Simulation summary

[HSE06 band edges on the r2SCAN+rVV10 line-up] ferroelectric o-phase (Pca21) Hf0.5Zr0.5O2 (001) layer between two grounded Mo (110) contacts, 8 cation planes thick, ordered alloy, bcc Mo strained to fit the film, abrupt single-domain model, polarization counted from cubic fluorite, with Nb in place of all the outermost cations and 1/2 O added for each outermost cation at its top interface, polarized toward the top interface (remark: this method missed its lab check): electron SBH at the interface on the tail side of the polarization vector = 2.10 eV, electron SBH at the interface on the head side of the polarization vector = 2.06 eV, hole barrier height for polarization directed away from the interface = 3.66 eV, hole Schottky barrier height with polarization pointing toward the interface = 3.70 eV